[r²SCAN] rhombohedral In7N2P4As (space group R3m, rhombohedral): lowest optical phonon at the zone centre (negative if imaginary) = 29.11 cm⁻¹
[r²SCAN] monoclinic Al2AgCuBr8 (space group C2, monoclinic): mean electronic relative permittivity = 3.150, long-wavelength refractive index (mean over directions) = 1.775
[r²SCAN] Y2TiInN (space group P4/mmm): net moment = 0.4 μB/atom
[PET-OMAD-S+D3(BJ) (machine-learned potential)] trigonal Zn3Hg3Mg2Se8 (space group P3m1, trigonal) (remark: without LO-TO splitting): top optical phonon = 321 cm-1